Compound & Symmetry & Theory & Wavenumber of the most intense infrared band [1/cm] & Maximum IR mode intensity [km/mol] & Total IR intensity [km/mol] & Highest polar LO phonon frequency [1/cm] \\
\hline
AgCuCdSiSe4 & I-4 & DFT-r2SCAN & 375 & 767 & 1570 & 414 \\
AgHg3SbO6 & R-3c & DFT-r2SCAN & 471 & 1642 & 5377 & 661 \\
Li2MnSiO4 & Pmn21 & r2SCAN+U and HSE06 & 882 & 876 & 4485 & 1002 \\
alpha-Eu2GeS4 & - & r2SCAN and HSE06 & 378 & 374 & 1956 & 419 \\